r2SCAN with independent particles and HSE06's gap, at long wavelengths gives NaBa2Mg2Sb2As (space group #194) (gap: HSE06, wavelength: 589, thickness: 50) a long-wave refractive index by independent particles of 2.93 and a long-wave birefringence by independent particles of 0.060.